{"formula": "B2 CaCd", "xc": "DFT (r2SCAN)", "density of electronic states g(E) within roughly 0.4 eV on either side of the Fermi level [states/eV per atom]": 0.617}